Simulation summary

[r2SCAN+rVV10] Hf1 Pt1 S2 Se2 (C2/m, no. 12): mean distance from the Pt site to its 6 nearest neighbours = 2.498 Å
[r2SCAN+D3(BJ)] Nb1 Pt1 Se4 (P2/m, no. 10): mean distance from the Pt site to its 6 nearest neighbours = 2.537 Å
[r2SCAN+rVV10] Ge1 O6 Pt2 (C2/m, no. 12): mean distance from the Pt site to its 6 nearest neighbours = 2.017 Å